Simulation summary

diamond cubic silicon, Sb-Te pair (Sb$_\text{Si}$–Te$_\text{Si}$), μ$_{tot}$(q = +1) = 0 μB, μ$_{tot}$(q = 0) = 1 μB
functional: DFT-r2SCAN
remark: it has rearranged away from the named sites; depends on the cell's size; such values missed their lab check
emission FWHM at 0 K for hole capture in charge state 0: 0.06 eV

monoclinic gallium(III) oxide, Ga-site Rh, Ga site, CN = 6 (O), d$_{avg}$ = 2.00 Å, M = 1 μB (q = +1), 0 μB (q = 0)
functional: DFT-HSE06
remark: the host also self-traps holes; such values missed their lab check
emission FWHM at 0 K for hole capture in charge state 0: 0.51 eV

cassiterite (tin dioxide), Sn-site Ca, total magnetization (μB): 2 for q = +2, 3 for q = +1, metastable minimum for q = +2
functional: HISS
remark: may be a broken-symmetry spin state; the spin is unsure; such values missed their lab check
FWHM at 0 K of the luminescence from electron capture by a centre of charge +2: 0.55 eV

A-lanthana, La-site Co, μ$_{tot}$(q = +3) = 5 μB, μ$_{tot}$(q = +2) = 6 μB
functional: DD-r2SCAN
remark: the same atoms are lower as another defect; may be a broken-symmetry spin state; the spin is unsure; such values missed their lab check
FWHM at 0 K of the luminescence from electron capture by a centre of charge +3: 0.46 eV

wurtzite GaN (P63mc), Sc on Ga's site next to interstitial N, net spin 1 μB at charge 0 and 0 μB at charge -1
functional: HISS
remark: such values missed their lab check
emission FWHM at 0 K for hole capture in charge state -1: 0.45 eV

m-hafnia, Fe interstitial, μ$_{tot}$(q = +2) = 4 μB, μ$_{tot}$(q = +1) = 3 μB
functional: DFT-HSE06
remark: the host also self-traps holes; such values missed their lab check
emission FWHM at 0 K for hole capture in charge state +1: 0.51 eV

4H-silicon carbide, C-Cl pair (C$_\text{Si}$–Cl$_\text{C}$), at the h site of C and the k site of Si, spin moment 1 μB in charge state 0 and 0 μB in charge state -1
functional: DFT-r2SCAN
remark: the same atoms are lower as another defect; depends on the cell's size; such values missed their lab check
emission FWHM at 0 K for hole capture in charge state -1: 0.47 eV

ordered Hf$_{0.5}$Zr$_{0.5}$O$_{2}$ (Pc), Hf-site Ag, μ$_{tot}$(q = -1) = 0 μB, μ$_{tot}$(q = -2) = 1 μB
functional: HISS
remark: the host also self-traps holes; such values missed their lab check
emission FWHM at 0 K for hole capture in charge state -2: 0.55 eV

cubic yttria (Ia$\bar{3}$), Y-site Al, Y site, CN = 6 (O), d$_{avg}$ = 2.28 Å, M = 0 μB (q = 0), 1 μB (q = -1)
functional: DFT-r2SCAN
remark: the host also self-traps holes; such values missed their lab check
emission FWHM at 0 K for hole capture in charge state -1: 0.54 eV

B4 zinc oxide, Ag-vacancy pair (Ag$_\text{Zn}$–V$_\text{Zn}$), μ$_{tot}$(q = -2) = 1 μB, μ$_{tot}$(q = -3) = 0 μB
functional: DD-r2SCAN
remark: the pair isn't bound at some charges; such values missed their lab check
emission FWHM at 0 K for hole capture in charge state -3: 0.35 eV

zinc blende indium phosphide, In-site Cr, μ$_{tot}$(q = +1) = 2 μB, μ$_{tot}$(q = 0) = 3 μB
functional: DD-r2SCAN
remark: may be a broken-symmetry spin state; such values missed their lab check
FWHM at 0 K of the luminescence from electron capture by a centre of charge +1: 0.15 eV

monoclinic zirconium dioxide, Zr-site Tc, μ$_{tot}$(q = 0) = 3 μB, μ$_{tot}$(q = -1) = 2 μB
functional: DD-r2SCAN
remark: the host also self-traps holes; such values missed their lab check
emission FWHM at 0 K for hole capture in charge state -1: 0.56 eV